| Formula | Space group | System | Theory | Remark | Result |
|---|---|---|---|---|---|
| BP | - | slab model of the (110) surface, thickness ≈ 10 Å, Sb substituted for the outermost P | r2SCAN meta-GGA | - | density of states within about 0.2 eV of the Fermi energy 0.142 states/eV per atom |
| Fe₄Ni₃ | No. 12 | (110) facet, slab thickness = 3.9 Å | DFT (PBE) | - | density of states within about 0.2 eV of the Fermi energy 1.079 states/eV per atom; spin polarization near the Fermi level -65.94 %; largest local magnetic moment (spin contribution) 2.839 Bohr magnetons |
| C54-TiSi₂ | - | (001) facet, slab thickness = 4.3 Å | DFT (PBEsol) | - | density of states within about 0.2 eV of the Fermi energy 0.774 states/eV per atom |
| ZnAl₃C₃ | No. 160 | (11-20) facet, slab thickness = 8.4 Å | DFT (PBEsol) | - | density of states within about 0.2 eV of the Fermi energy 0.395 states/eV per atom |
| Nb₃VN₄ | No. 187 | (11-20) facet, slab thickness = 4.4 Å | DFT (PBE) | - | density of states within about 0.2 eV of the Fermi energy 0.743 states/eV per atom |
| TlBi | F-43m | (110) surface, 14.5 Å film | r2SCAN meta-GGA | doubtful: the cells may differ in a second way, such as a distortion that only some of them made, so their differences needn't come from the stated change | density of states within about 0.2 eV of the Fermi energy 0.146 states/eV per atom |
| AlB2 | - | (10-11) film, about 12 Å thick | DFT (PBE) | - | density of states within about 0.2 eV of the Fermi energy 0.109 states/eV per atom |
| LiTiO2 | - | (001) film, about 8 Å thick | WC | - | density of states within about 0.2 eV of the Fermi energy 0.232 states/eV per atom |
| Ti₂CoNiSi₂ | No. 31 | (100) facet, slab thickness = 5.5 Å | DFT (PBE) | - | density of states within about 0.2 eV of the Fermi energy 1.043 states/eV per atom |
| RhCuAl₄ | No. 97 | (100) facet, slab thickness = 6.0 Å | DFT (PBE) | doubtful | density of states within about 0.2 eV of the Fermi energy 0.414 states/eV per atom |
| Ti₂CN | No. 65 | (010) facet, slab thickness = 10.6 Å | DFT (PBEsol) | - | density of states within about 0.2 eV of the Fermi energy 0.328 states/eV per atom |
| rocksalt TiN | - | (110) facet, slab thickness = 10.4 Å | DFT (PBEsol) | - | density of states within about 0.2 eV of the Fermi energy 0.452 states/eV per atom |
| Si₂CGe | No. 115 | (100) facet, slab thickness = 12.2 Å | optB88-vdW | - | density of states within about 0.2 eV of the Fermi energy 0.137 states/eV per atom |
| CoFe | - | slab model of the (110) surface, thickness ≈ 10 Å, Ga substituted for the outermost Fe | DFT (PBE) | - | density of states within about 0.2 eV of the Fermi energy 0.542 states/eV per atom; spin polarization near the Fermi level -18.73 %; largest local magnetic moment (spin contribution) 2.796 Bohr magnetons |
| Zr₂Ir | No. 140 | (101) facet, slab thickness = 10.6 Å | DFT-LDA | - | density of states within about 0.2 eV of the Fermi energy 1.143 states/eV per atom |
| HfZrSi₂ | No. 26 | (010) facet, slab thickness = 15.7 Å | DFT-LDA | - | density of states within about 0.2 eV of the Fermi energy 0.575 states/eV per atom |
| NaCr₂S₄ | No. 10 | (110) facet, slab thickness = 11.9 Å | DFT (PBE) | - | density of states within about 0.2 eV of the Fermi energy 0.380 states/eV per atom; spin polarization near the Fermi level 99.98 %; largest local magnetic moment (spin contribution) 2.543 Bohr magnetons |
| Pt₂Ni₃ | No. 12 | (100) facet, slab thickness = 3.7 Å | DFT (PBEsol) | - | density of states within about 0.2 eV of the Fermi energy 1.919 states/eV per atom; spin polarization near the Fermi level -73.79 %; largest local magnetic moment (spin contribution) 0.878 Bohr magnetons |
| TiSSe | No. 156 | atomically thin sheet, 1 layer thick | optB88-vdW | - | density of states within about 0.2 eV of the Fermi energy 0.258 states/eV per atom |
| L10 MnGa | - | - | DFT (PBE) | - | density of states within about 0.2 eV of the Fermi energy 0.476 states/eV per atom; mean Fermi speed 5.171 10⁵ m/s; spin polarization near the Fermi level -27.69 %; largest local magnetic moment (spin contribution) 2.533 Bohr magnetons |
| TiTaSi₄ | No. 38 | (010) facet, slab thickness = 7.1 Å | BLYP | - | density of states within about 0.2 eV of the Fermi energy 0.491 states/eV per atom |
| TiS₂ | No. 164 | atomically thin sheet, 4-layer-thick film | DFT-LDA | - | density of states within about 0.2 eV of the Fermi energy 0.193 states/eV per atom |
| HfSnSe₂Te₂ | No. 10 | atomically thin sheet, 1 layer thick | DFT (PBE) | doubtful: the k-mesh, or the interpolation on it, may be too coarse | density of states within about 0.2 eV of the Fermi energy 0.294 states/eV per atom |
| CeFeCoP₂ | No. 119 | - | DFT (PBE) | - | density of states within about 0.2 eV of the Fermi energy 1.254 states/eV per atom |
| TiC | - | slab model of the (001) surface, roughly 9 angstroms thick | PW91 | - | density of states within about 0.2 eV of the Fermi energy 0.172 states/eV per atom |
| AgIn | P3m1 | (11-20) surface, 4.7 Å film | DFT-LDA | doubtful | density of states within about 0.2 eV of the Fermi energy 0.440 states/eV per atom |
| awaruite (Ni₃Fe) | - | (111) facet, slab thickness = 4.1 Å | DFT-LDA | - | density of states within about 0.2 eV of the Fermi energy 1.262 states/eV per atom; spin polarization near the Fermi level -69.89 %; largest local magnetic moment (spin contribution) 2.812 Bohr magnetons |
| GdPt₃ | No. 221 | (111) facet, slab thickness = 7.1 Å | DFT (PBEsol) | - | density of states within about 0.2 eV of the Fermi energy 0.912 states/eV per atom; spin polarization near the Fermi level 1.03 %; largest local magnetic moment (spin contribution) 6.933 Bohr magnetons |
| LiRuGa₂ | No. 225 | - | DFT (PBE) | - | density of states within about 0.2 eV of the Fermi energy 0.435 states/eV per atom; mean Fermi speed 6.914 10⁵ m/s |
| NbMo₂ | No. 69 | (100) facet, slab thickness = 4.8 Å | DFT (PBE) | - | density of states within about 0.2 eV of the Fermi energy 1.343 states/eV per atom |
| RhCo | No. 59 | - | r2SCAN meta-GGA | - | density of states within about 0.2 eV of the Fermi energy 0.890 states/eV per atom; mean Fermi speed 3.266 10⁵ m/s; spin polarization near the Fermi level -19.84 %; largest local magnetic moment (spin contribution) 1.994 Bohr magnetons |
| MgCuAl₂ | - | slab model of the (001) surface, roughly 11 angstroms thick | DFT (PBEsol) | doubtful | density of states within about 0.2 eV of the Fermi energy 0.463 states/eV per atom |